Computed values

Compound	Theory	Molar vol. [cm³/mol]	ρ [g/cm^3]
GeH3(CN)	PBE-D3	49.2	2.07